## MnAu2 in I4/mmm
r2SCAN meta-GGA results
shortest Mn–Au bond length: 2.78 angstrom